Simulation summary

Within GGA-PBE, TaGe in P63/mmc, No. 194 (at p = 4.5 GPa) is found to have a density of 12.68 g/cm³, a mean distance to the nearest neighbour of 2.709 Å and a mean distance from the Ta site to its 6 nearest neighbours of 2.709 Å.